At the PET-OMat-S (machine-learned potential) level, Ga<sub>4</sub>As<sub>3</sub>N in Pm-3m shows a longitudinal speed of sound in a polycrystal of 4.463 km/s, a transverse speed of sound in a polycrystal of 2.308 km/s and an elastic Debye temperature of 296.3 K.
According to PBEsol, AuSn in Pm-3m has a longitudinal speed of sound in a polycrystal of 2.852 km/s, a transverse speed of sound in a polycrystal of 0.673 km/s and an elastic Debye temperature of 82.78 K.
At the PBEsol level, AlZnHf<sub>2</sub> in P4/mmm shows a longitudinal speed of sound in a polycrystal of 4.245 km/s, a transverse speed of sound in a polycrystal of 2.257 km/s and an elastic Debye temperature of 287.9 K.
At the HSE06 level, CdIr<sub>7</sub> in Fm-3m (using the Ir<sub>7</sub>Ga cell parameters) shows a longitudinal speed of sound in a polycrystal of 5.631 km/s, a transverse speed of sound in a polycrystal of 3.155 km/s and an elastic Debye temperature of 433.8 K.
According to PBEsol, Cs<sub>2</sub>SbF<sub>6</sub> in Fm-3m has a longitudinal speed of sound in a polycrystal of 2.211 km/s, a transverse speed of sound in a polycrystal of 1.104 km/s and an elastic Debye temperature of 132.4 K.
At the PBEsol level, ordered Ga<sub>0.5</sub>Al<sub>0.5</sub>P<sub>0.25</sub>Sb<sub>0.75</sub> in C2 shows a longitudinal speed of sound in a polycrystal of 4.749 km/s, a transverse speed of sound in a polycrystal of 2.694 km/s and an elastic Debye temperature of 299.1 K.
At the MACE-MPA-0 (machine-learned potential) level, L12 Cu3Al in Pm-3m shows a longitudinal speed of sound in a polycrystal of 5.190 km/s, a transverse speed of sound in a polycrystal of 2.537 km/s and an elastic Debye temperature of 365.8 K.
According to r2SCAN, NbO2 in Fm-3m has a longitudinal speed of sound in a polycrystal of 7.521 km/s, a transverse speed of sound in a polycrystal of 3.259 km/s and an elastic Debye temperature of 504.8 K. Experiment gives NbO2 (tetragonal, I41/a) a longitudinal speed of sound of 7.832 km/s (296 K, Hill average from single-crystal constants, ultrasonic pulse), a transverse speed of sound of 4.069 km/s (298 K, Hill average from single-crystal constants, ultrasonic pulse) and a Debye temperature of 594.8 K (296 K, from elastic constants, Hill average of measured single-crystal constants).
At the GFN1-xTB (tight binding) level, Pd<sub>7</sub>Ir in Fm-3m shows a longitudinal speed of sound in a polycrystal of 3.895 km/s, a transverse speed of sound in a polycrystal of 1.359 km/s and an elastic Debye temperature of 183.9 K.
According to PBEsol, ordered SrMgSi<sub>0.5</sub>Ge<sub>0.5</sub> in Ima2 has a longitudinal speed of sound in a polycrystal of 4.944 km/s, a transverse speed of sound in a polycrystal of 3.010 km/s and an elastic Debye temperature of 337.0 K.
According to MACE-MPA-0 (machine-learned potential), RuBiK<sub>2</sub>O<sub>6</sub> in Fm-3m (using the K<sub>2</sub>NbRuO<sub>6</sub> cell parameters) has a longitudinal speed of sound in a polycrystal of 6.615 km/s, a transverse speed of sound in a polycrystal of 3.352 km/s and an elastic Debye temperature of 478.2 K.
According to HSE06, MoKCs<sub>2</sub>Br<sub>6</sub> in Fm-3m has a longitudinal speed of sound in a polycrystal of 2.461 km/s, a transverse speed of sound in a polycrystal of 1.272 km/s and an elastic Debye temperature of 126.1 K.
At the MACE-MPA-0 (machine-learned potential) level, ordered NiSi<sub>1.5</sub>Ge<sub>0.5</sub> in Pn-3m shows a longitudinal speed of sound in a polycrystal of 6.075 km/s, a transverse speed of sound in a polycrystal of 2.824 km/s and an elastic Debye temperature of 391.8 K.
At the EAM (force field) level, AuFe<sub>4</sub>Ta in F-43m shows a longitudinal speed of sound in a polycrystal of 4.988 km/s, a transverse speed of sound in a polycrystal of 2.572 km/s and an elastic Debye temperature of 363.5 K.
According to r2SCAN, MgCd in R-3m has a longitudinal speed of sound in a polycrystal of 3.625 km/s, a transverse speed of sound in a polycrystal of 1.766 km/s and an elastic Debye temperature of 211.8 K.
According to r2SCAN, Ni<sub>2</sub>RhMo in P4/mmm has a longitudinal speed of sound in a polycrystal of 6.123 km/s, a transverse speed of sound in a polycrystal of 3.113 km/s and an elastic Debye temperature of 447.3 K.
At the MACE-MPA-0 (machine-learned potential) level, PtCo<sub>4</sub>Fe in F-43m (using the NbCo<sub>4</sub>Pt cell parameters) shows a longitudinal speed of sound in a polycrystal of 5.312 km/s, a transverse speed of sound in a polycrystal of 2.867 km/s and an elastic Debye temperature of 409.7 K.
At the PET-OMat-S (machine-learned potential) level, MgSn<sub>3</sub>S<sub>4</sub> in Pm-3m shows a longitudinal speed of sound in a polycrystal of 4.689 km/s, a transverse speed of sound in a polycrystal of 2.531 km/s and an elastic Debye temperature of 293.3 K.
According to PET-OMAD-S (machine-learned potential), Hf6MoSi in Pm-3 has a longitudinal speed of sound in a polycrystal of 3.542 km/s, a transverse speed of sound in a polycrystal of 1.597 km/s and an elastic Debye temperature of 199.5 K.
According to MACE-MPA-0 (machine-learned potential), ZrCo5 in F-43m has a longitudinal speed of sound in a polycrystal of 5.711 km/s, a transverse speed of sound in a polycrystal of 2.823 km/s and an elastic Debye temperature of 403.6 K.
At the PET-OMat-S (machine-learned potential) level, NiTa<sub>3</sub> in Pm-3n (using the Ta<sub>3</sub>Ru cell parameters) shows a longitudinal speed of sound in a polycrystal of 4.125 km/s, a transverse speed of sound in a polycrystal of 2.148 km/s and an elastic Debye temperature of 277.1 K.
At the r2SCAN level, CuSn2 in Fm-3m shows a longitudinal speed of sound in a polycrystal of 3.435 km/s, a transverse speed of sound in a polycrystal of 1.296 km/s and an elastic Debye temperature of 155.9 K.
At the r2SCAN level, ordered Ga<sub>0.4</sub>Al<sub>0.6</sub>As<sub>0.8</sub>Sb<sub>0.2</sub> in Imm2 shows a longitudinal speed of sound in a polycrystal of 5.337 km/s, a transverse speed of sound in a polycrystal of 3.085 km/s and an elastic Debye temperature of 353.2 K.
At the PET-MAD-S 1.6 (machine-learned potential) level, In<sub>3</sub>Ba in Pm-3m shows a longitudinal speed of sound in a polycrystal of 2.970 km/s, a transverse speed of sound in a polycrystal of 1.730 km/s and an elastic Debye temperature of 181.7 K.